Crystal & Symmetry & Case & Functional & Remark & Result \\
\hline
Mo2C & Pbcn & Ti migration by the vacancy mechanism, on Mo's site, paired with a vacancy of Mo, axes a < c < b & PBEsol on r2SCAN geometries & not checked against measurements & binding energy of the solute–vacancy pair (positive values mean binding) 0.01 eV \\
Si atom occupying an W site in amorphous W$_{50}$Si$_{20}$N$_{30}$ & - & mean across local environments, one per site & PBEsol on r2SCAN geometries & not checked against measurements; a learned potential made the glass & E$_{sub}$ with μ_Si and μ_W set to the bulk elements 0.33 eV \\
bixbyite In$_2$O$_3$ & Ia-3 & nitrogen at the oxygen position complexed with magnesium at the indium position, charge +2, spin 1, on the In site with 6 O at a mean 2.19 Å, about C1 symmetry, nucleus: In with 5 O at 2.10 to 2.17 Å, 3.47 Å from the atom with the most spin & DD-PBE0 on HSE06 geometries & the isotropic part lacks core polarization & ¹¹⁵In isotropic hyperfine constant 4.17 MHz; b(¹¹⁵In) (A∥ = a + 2b) 1.98 MHz \\
amorphous indium gallium zinc oxide with an atomic ratio of In:Ga:Zn = 1:3:6 & - & O atom (bonded to 2 In and 2 Zn; 3.85 Å from the defect) at interstitial H (charge -1; as H on metal; nearest metals Zn at 1.6 Å, Zn at 1.9 Å, Zn at 2.7 Å, Ga at 2.9 Å and Zn at 3.3 Å) & r²SCAN & not checked against measurements; a learned potential made the glass; usually not the lowest form at this charge; includes a lasting rearrangement of the glass; without the cell's charged background, about 0.2 eV higher per unit of positive charge; with the core hole its sign may differ & O 1s binding energy shift in the initial-state approximation, relative to the O mean in the pristine film 0.03 eV; O 1s binding energy shift without final-state effects, relative to the same atom in the absence of the defect -0.18 eV \\
α-quartz SiO$_2$ & P3$_2$21 & missing oxygen atom complexed with carbon at the silicon position, total magnetic moment 0 μB for q = -2 and 1 μB for q = -3, metastable configuration at q = -2 & HSE & it has rearranged away from the named sites; an unsure charge correction; one vibration describes it poorly; such barriers missed their lab check, and real ones can be far lower & classical activation energy for electron capture at charge -2, from the CC diagram 1.41 eV \\
a shorted capacitor of wurtzite AlN (0001) between Pt(111) electrodes & - & 8 cation planes thick, fcc Pt strained to fit the film, abrupt single-domain model, with 2/3 N added for each outermost cation at its top interface, polarized away from the top interface, planes counted from the interface that the polarization points away from & r2SCAN+rVV10 & not checked against measurements; an electrode reconstructed & cation–anion polar displacement along the film normal in cation plane 1 0.58 Å; cation–anion polar displacement along the film normal in cation plane 2 0.58 Å; cation–anion polar displacement along the film normal in cation plane 3 0.58 Å; cation–anion polar displacement along the film normal in cation plane 4 0.58 Å; cation–anion polar displacement along the film normal in cation plane 5 0.58 Å; cation–anion polar displacement along the film normal in cation plane 6 0.58 Å \\
Al$_2$Au & Fm-3m & unsupported nanowire of diameter 0.48 nm with its axis along [100], made, 6 atoms per unit cell, composition Al$_4$Au$_2$ & PBEsol + non-self-consistent spin-orbit coupling on rescaled r2SCAN geometries & - & broadened density of states at the Fermi level (E$_F$ in the band gap) 0.243 states/(eV atom) \\
Ruddlesden-Popper Sr$_5$Ti$_4$O$_{13}$ supercell (2 f.u.) in which Hf replaces 1 of the Ti atoms & - & stress-free, space group C2, the ideal Ruddlesden-Popper cell's axes a ≤ b, single domain at 0 K and fixed strain & r2SCAN+rVV10 with PBEsol's Born charges and ε∞ & this method missed its lab check; functionals disagree on whether it's polar & ε$_r$ along a between E = −1 and +1 MV/cm 139; change in a-axis polarization from 0 to 1 MV/cm 12.26 μC/cm²; energy stored per unit volume at 1 MV/cm in the a direction 4.54 J/cm³ \\